First-principles data

Formula; Space group; System; Functional; Remark; Result; expt.
ZnAsI; Cmcm; -; r2SCAN+D3(BJ); -; lowest zone-centre optic mode frequency (negative when imaginary) 30.25 1/cm; -
MgTiRuIr; F-43m; -; r²SCAN; -; "a-axis length 6.149 angstrom; mass per unit volume 10.44 g/cm3; average nearest-neighbor distance 2.662 angstrom; minimum distance from Ti to its nearest neighbors 2.662 angstrom; d_max from Ti to its first coordination shell 2.662 angstrom"; -
Sc2ZnAl3; R-3m; -; MACE-MPA-0 (machine-learned potential); -; average volume per atom 17.8 Å³ per atom; -
VAg; P4/nmm; pressure: 16 GPa; r2SCAN-L; -; "near-Fermi-level density of states (DOS, window half-width ≈ 0.2 eV) 0.950 states/eV per atom; ⟨v_F⟩ 3.196 10⁵ m/s"; -
Sr2SnO4; Cmce; -3% biaxial strain in the (100) plane, other dimensions held; MACE-MPA-0+D3(BJ) (machine-learned potential); without LO-TO splitting; highest optical phonon frequency at Γ 814 1/cm; -
ScAlTa2O8; Imm2; -; PBEsol; -; "shear sound speed (polycrystalline) 3.885 km s⁻¹; Debye temperature Θ_D from the average sound velocity 578.9 K"; -
BaPdAgIn; R3m; -; WC; -; "near-Fermi-level density of states (DOS, window half-width ≈ 0.2 eV) 0.579 states/eV per atom; ⟨v_F⟩ 5.571 10⁵ m/s"; -
Hf3Zr2TiSn2; Fmmm; -; HISS; -; theoretical band-gap energy 0.00 eV; -
NiSn4; I4/mmm; +2.4% biaxial strain parallel to (001); SCAN; -; near-Fermi-level density of states (DOS, window half-width ≈ 0.2 eV) 0.495 states/eV per atom; -
Cs2TeS2; Cmc2_1; -; r²SCAN; -; electron band mass 0.61 m₀; -
TaSiC2; Pmn2_1; -; PBEsol; -; "near-Fermi-level density of states (DOS, window half-width ≈ 0.2 eV) 0.375 states/eV per atom; Hill shear modulus 77.33 GPa; modulus of elasticity (Hill average) 206.7 GPa; VRH Poisson's ratio 0.337; v_L (polycrystal) 6.245 km s⁻¹; shear sound speed (polycrystalline) 3.100 km s⁻¹"; -
NiCu2; P-3m1; -; HSE06; -; lowest zone-centre optic mode frequency (negative when imaginary) 101.2 1/cm; -
ThCdNAs; R-3m; -; revPBE0+SOC; without LO-TO splitting; highest optical phonon frequency at Γ 550 1/cm; -
HfSSe; P3m1; pressure: 8 GPa; HSE06+D3(BJ); -; theoretical smallest direct gap 1.559 eV; -
Ba4Cl3FAt4; I-42m; -; PBEsol; -; theoretical smallest direct gap 3.200 eV; -
Y3CdAl3Ge2; P-62m; -; r2SCAN+SOC; -; near-Fermi-level density of states (DOS, window half-width ≈ 0.2 eV) 0.336 states/eV per atom; -
LaPd; Cmcm; -; r²SCAN; -; "near-Fermi-level density of states (DOS, window half-width ≈ 0.2 eV) 0.751 states/eV per atom; ⟨v_F⟩ 5.096 10⁵ m/s"; -
Na2HfWO6; R-3; -; HSE06; -; theoretical band-gap energy 3.89 eV; -
Ca4Ga6O13; I-43m; -; HSE06+BSE; -; "electron–hole binding energy of the lowest direct excitonic state 0.655 eV; refractive index n at 589 nm with electron-hole interaction 1.793"; -
NiV2O6; C2/m; -; TPSSh; -; net spin moment 0.22 μ_B/atom; -
AuCd-type MoPt; -; -1% uniaxial deformation along [001]; r²SCAN; -; lowest zone-centre optic mode frequency (negative when imaginary) 97.66 1/cm; -
ordered BaZr0.5Ti0.5N2; P4mm; +2.4% biaxial strain parallel to (001); r²SCAN; -; average volume per atom 17.5 Å³ per atom; -
CaZrTiPt2; I-4m2; -; HSE06; -; "elastic stiffness c33 156.7 GPa; elastic stiffness c44 34.73 GPa; VRH Poisson's ratio 0.345; v_L (polycrystal) 4.437 km s⁻¹; shear sound speed (polycrystalline) 2.159 km s⁻¹; Debye temperature Θ_D from the average sound velocity 259.5 K"; -
Hf2Ti2N3; Imm2; -; HSE06; doubtful: it includes the strain energy of another functional's geometry; formation energy from the elements -1.55 eV atom⁻¹; -
Lu2Y2GaN5; R-3m; with the lattice vectors of Lu2In2GaN5; LDA; doubtful: the gap is so narrow that the bands may be crossed or inverted; theoretical band-gap energy 0.13 eV; -
La4GaPS2; P2/m; with the lattice vectors of Y4GaPS2; HSE06; -; near-Fermi-level density of states (DOS, window half-width ≈ 0.2 eV) 0.267 states/eV per atom; -
zinc-blende ZnO; -; -; HSE06; -; theoretical band-gap energy 2.38 eV; band gap = 3.27 eV (zinc blende)
ZrNb2Pt; P4_2/mmc; -; PBEsol; -; bulk resistivity at room temperature 41.2 μΩ·cm; -
Hf3ZrC4; P-6m2; -; rVV10; -; formation energy from the elements -0.75 eV atom⁻¹; -
Ag2CdTiTe4; I-42m; -; r²SCAN; -; formation energy from the elements -0.41 eV atom⁻¹; -
InGaNAs; R3m; -3% biaxial strain in the (0001) plane; r²SCAN; -; average volume per atom 18.2 Å³ per atom; -
Hg6Se5Te; P3m1; -; HSE06; -; theoretical band-gap energy 0.00 eV; -